With HSE06, we obtain for Cl in an interstitial position (Clᵢ) in monoclinic Al₇BN₈ [Cm] (an ordered alloy) a Cl–B nearest-neighbour bond length for charge -3 of 1.79 Å.